1. Sr2NH (Fd-3m): DFT (PBEsol) computed band gap 1.6 eV
2. rhombohedral ordered Mg0.5Cd0.5CO3 (No. 148), lattice fixed to that of MgFeC2O6: DFT (r2SCAN) computed band gap 4.9 eV
3. trigonal AcLi2NaP2 (No. 164): B1WC computed band gap 1.6 eV
4. tetragonal ordered Sn0.5Si0.5O2 (No. 91): PBEsol+D3(BJ) computed band gap 2.6 eV